Calculated properties

We ran HSEsol on a (001) film of SrIrIn2 (about 8 Å thick, with Al for the outermost In) (remark: doubtful: this k-mesh is coarse for a metal) and found that its work function Φ is 3.72 eV.
We ran DFT-HSE06 on Ta2Ti(110) (I4/mmm, no. 139) (11.6 Å film) and found that its calculated energy band gap is 0.00 eV.
We ran DFT-PBEsol on a neutral vacancy on the indium sublattice (V_In) (site 1 of 4) in AsIn7P6 (C2, no. 5) (28-atom cell) (remark: doubtful: it relaxed to a cell whose proportions differ from the given one's by over 8%) and found that its calculated largest spacing between adjacent energy levels near the Fermi level is 0.343 eV and its calculated ε(lowest unoccupied) − ε(highest occupied) is 0.000 eV.
When RbKCu2H4 (F-43m) is calculated with DFT-PBEsol, the average volume per atom is 13.9 Å³/atom.
We ran OFR2 on a neutral Y interstitial in YPd5Te (P4/mmm) (28-atom cell, from the pure elements) (remark: doubtful: it includes the strain energy of another functional's geometry) and found that its E_form is -0.99 eV.
We ran r2SCAN+SOC on a silver substitutional on copper (Ag_Cu) in AuCu3 (P6_3/mmc, no. 194) (1 in 18) and found that its DOS within ~0.4 eV of EF is 0.309 states/eV per atom.
When Cl6InMgV (P312, no. 149) is calculated with r2SCAN+rVV10, the DOS within ~0.2 eV of EF is 0.344 states/eV per atom and the DOS spin polarization near EF is 71.72 %.
We ran r2SCAN+SOC on Pd7Pt3(100) (C2/m, no. 12) (6.9 Å film) (remark: doubtful: it includes the strain energy of another functional's geometry) and found that its E_surf is 1.96 J m-2.
When the (11-20) surface of LuAuSi (P-6m2) (6.4 Å film) is calculated with DFT-PBEsol, the calculated energy band gap is 0.00 eV.
When Au2InMg3(110) (Pmc2_1, no. 26) (4.0 Å film) is calculated with DFT-HSE06 (remark: doubtful), the DOS within ~0.2 eV of EF is 0.398 states/eV per atom.
We ran r2SCAN+rVV10 on CaHPZn (P6_3mc, no. 186) and found that its average volume per atom is 16.4 Å³/atom.
When an yttrium substitutional on molybdenum (Y_Mo) in Al5Mo (C2/c, no. 15) (1 in 6) is calculated with DFT (LDA) (remark: doubtful: it includes the strain energy of another functional's geometry), the energy of substitution is 1.17 eV.